DFT results

TASK run on near-interfacial C DB (three back bonds to Si) with added F in a stack of Al2O3 on (0001)-face 4H-SiC, 1.0 Å inside 4H-SiC from interface 2, Al2O3/4H-SiC on the (000-1) C face (remark: one site in one model; shallow levels aren't counted; a lower structure may be missing; the passivant doesn't stay bonded at the defect; the defect moves or rebonds away from this site) finished: stable charge with the Fermi level at the VBM of 4H-SiC = 0.00 e, stable charge with the Fermi level at the CBM of 4H-SiC = -2 e
HISS run on an O vacancy near the interface of SiO2 on 4H-SiC(1-100), 1.2 Å into the amorphous SiO2 from interface 2, at a site bonded to 2 Si (remark: one site in one model; shallow levels aren't counted; the defect moves or rebonds away from this site) finished: stable charge with the Fermi level at the VBM of 4H-SiC = 2 e, stable charge with the Fermi level at the CBM of 4H-SiC = -2 e